The (11-20) surface of rhombohedral NaNbO3 in #161 (11.0 Å thin film) was studied in PBE0@PBE, where its IP equals 8.05 eV.